{"compound": "Na3K2H5", "space_group": "C2/m, No. 12", "method": "r²SCAN", "me* [m_e]": 0.57}